When Al0.67Sc0.33N, layered hexagonal, buckling suppressed by constraint, In dopant on 2.08% of cation sites (σ = 0, single SQS configuration, Al31Sc16InN48) is calculated with LDA (remark: not checked against measurements), the a-axis length is 3.417 Å and the c-axis length is 4.241 Å.

We ran r2SCAN+rVV10 on the 180° wall between polar domains on the (10-10) plane of wurtzite Al0.630Sc0.370N (IDB* (zigzag) domain wall, one random supercell of 216 sites, no configurational averaging) and found that its unit-cell parameter a in the single-domain state is 3.285 Å and its unit-cell parameter c in the single-domain state is 4.975 Å.

When wurtzite AlN with 8.33% Cr on the cation sublattice (σ = 0, single SQS configuration, Al44Cr4N48) is calculated with r2SCAN (remark: not checked against measurements), the a-axis length is 3.129 Å and the c-axis length is 4.960 Å.

When ZrO2 (Pca2₁) ((001) film, equibiaxial strain -1% (tensile positive)) is calculated with PBEsol (remark: not checked against measurements), the a-axis length is 5.204 Å, the unit-cell parameter b is 5.000 Å and the c-axis length is 5.105 Å.

When ZrO2 (polar orthorhombic, Pca2_1) with Ce on 6.25% of cation sites, dopants filling adjacent cation planes in turn, the planes perpendicular to the orthorhombic c axis of the polar phase (no applied stress or strain, modeled with a Zr30Ce2O64 cell) is calculated with LDA, the a-axis length is 5.229 Å, the unit-cell parameter b is 5.045 Å and the c-axis length is 5.058 Å.

When polar o-HfO2 with 12.5% of the cations replaced by Gd and 3.12% of the O sites left vacant as compensation ((111) film, equibiaxial strain +2%, one SQS realization, cell contents Hf28Gd4O62) is calculated with r2SCAN+rVV10 (remark: not checked against measurements), the a-axis length is 5.286 Å, the unit-cell parameter b is 5.114 Å and the c-axis length is 5.144 Å.

We ran PBEsol on polar orthorhombic (Pca21) ZrO2 with Gd on 12.5% of the cation sites and compensating vacancies on 3.12% of the O sites (stress-free, one quasi-random Zr28Gd4O62 cell) (remark: not checked against measurements; a more distorted form of the stress-free polar phase is lower) and found that its a-axis length is 5.279 Å, its unit-cell parameter b is 5.099 Å and its c-axis length is 5.152 Å.

When BaCu2Sb2 (#129) is calculated with r2SCAN, the unit cell dimension a is 4.692 Å and the unit cell dimension c is 10.727 Å.